hexagonal TaNi2Si [P6_3/mmc] | r²SCAN (remark: the magnetic order is undecided) | maximum magnetic moment on an individual atom 0.45 Bohr magnetons | magnetisation μ_0M 0.29 T | unsigned degree of spin polarisation at E_F 30 % | energy change from FM to the most stable non-FM ordering 3 meV per magnetic atom
monoclinic IrCo6 [C2/m] | r²SCAN | maximum magnetic moment on an individual atom 2.02 Bohr magnetons | magnetisation μ_0M 1.77 T | unsigned degree of spin polarisation at E_F 58 % | energy change from FM to the most stable non-FM ordering 179 meV per magnetic atom
monoclinic Pd3Mn2Mg [C2/m] | r²SCAN | maximum magnetic moment on an individual atom 4.14 Bohr magnetons | magnetisation μ_0M 0.00 T | unsigned degree of spin polarisation at E_F 0.00 % | energy change from FM to the most stable non-FM ordering -92 meV per magnetic atom
tetragonal CoFe2Mn2 [I4/mmm] | r²SCAN | maximum magnetic moment on an individual atom 3.36 Bohr magnetons | magnetisation μ_0M 0.00 T | unsigned degree of spin polarisation at E_F 0.00 % | energy change from FM to the most stable non-FM ordering -85.3 meV per magnetic atom
monoclinic Fe2O3 [C2/m] | r2SCAN+U+rVV10 | maximum magnetic moment on an individual atom 3.95 Bohr magnetons | magnetisation μ_0M 0.54 T | energy change from FM to the most stable non-FM ordering -278 meV per magnetic atom [lab value: Fe2O3 (maghemite (gamma)): saturation magnetisation 0.478 T; Fe2O3 (α, R-3c): ordered moment 4.9 μB (for Fe)]
trigonal FeMn2LaCa2O9 [P-3c1] | r2SCAN+U | maximum magnetic moment on an individual atom 3.89 Bohr magnetons | magnetisation μ_0M 0.00 T | energy change from FM to the most stable non-FM ordering -8 meV per magnetic atom
cubic PdRh3Fe4 [Im-3m] | r²SCAN | maximum magnetic moment on an individual atom 3.38 Bohr magnetons | magnetisation μ_0M 1.77 T | unsigned degree of spin polarisation at E_F 82 % | energy change from FM to the most stable non-FM ordering 36 meV per magnetic atom
CeY2Fe9 [R-3m] | r²SCAN | maximum magnetic moment on an individual atom 2.75 Bohr magnetons | magnetisation μ_0M 1.12 T | unsigned degree of spin polarisation at E_F 57 %
tetragonal Sn2RhRu3Fe2 [I-42d] | r²SCAN | maximum magnetic moment on an individual atom 3.40 Bohr magnetons | magnetisation μ_0M 0.90 T | unsigned degree of spin polarisation at E_F 57 % | energy change from FM to the most stable non-FM ordering 201 meV per magnetic atom
Zn3FeO4 [P-4m2] | r2SCAN+U | maximum magnetic moment on an individual atom 3.30 Bohr magnetons | magnetisation μ_0M 0.00 T | energy change from FM to the most stable non-FM ordering -91 meV per magnetic atom
triclinic WMnZn2S6 [P1] | r2SCAN+rVV10 | maximum magnetic moment on an individual atom 2.87 Bohr magnetons | magnetisation μ_0M 0.00 T | unsigned degree of spin polarisation at E_F 0.00 % | energy change from FM to the most stable non-FM ordering -21 meV per magnetic atom
hexagonal Sn2GaFe3 [P6/mmm] | r²SCAN | maximum magnetic moment on an individual atom 2.47 Bohr magnetons | magnetisation μ_0M 0.00 T | unsigned degree of spin polarisation at E_F 0.00 % | energy change from FM to the most stable non-FM ordering -15.8 meV per magnetic atom
orthorhombic MoBa2N2 [Ibam] | r²SCAN (remark: the magnetic order is undecided) | maximum magnetic moment on an individual atom 0.03 Bohr magnetons | magnetisation μ_0M 0.04 T | unsigned degree of spin polarisation at E_F 6 %
orthorhombic VInNdN3 [Imm2] | r²SCAN (remark: 4f moments left out) | maximum magnetic moment on an individual atom 0.23 Bohr magnetons | magnetisation μ_0M 0.00 T | unsigned degree of spin polarisation at E_F 0.00 % | energy change from FM to the most stable non-FM ordering -8 meV per magnetic atom
orthorhombic ZnAu6Mn [Pcca] | r²SCAN (remark: the magnetic order is undecided) | maximum magnetic moment on an individual atom 4.33 Bohr magnetons | magnetisation μ_0M 0.39 T | unsigned degree of spin polarisation at E_F 7 % | energy change from FM to the most stable non-FM ordering 1 meV per magnetic atom
Fe3Co4Al [P4/mmm] | r²SCAN | maximum magnetic moment on an individual atom 3.07 Bohr magnetons | magnetisation μ_0M 1.90 T | unsigned degree of spin polarisation at E_F 75 % | energy change from FM to the most stable non-FM ordering 250 meV per magnetic atom